Calculated properties

1. Ti solute atom at the [001] symmetric tilt Σ5 (310) grain boundary in face-centred cubic Ir, area per solute atom of 0.94 nm²: RPBE (remark: the same calculation in r2SCAN missed its lab check) E_seg at the most favorable segregation site, relative to a substitutional site in bulk Ir (negative if bound) -0.21 eV